Calculated properties

- VCoNiIr in Pmmm: DFT (r2SCAN) quadrupole coupling size (Co) 21.0 MHz, highest NQR line (Co) 4.43 MHz, field gradient Vzz (Ni) 1.58 ×10²¹ V/m², field gradient's asymmetry (Ni) 0.13, quadrupole coupling size (Ni) 6.19 MHz, highest NQR line (Ni) 3.10 MHz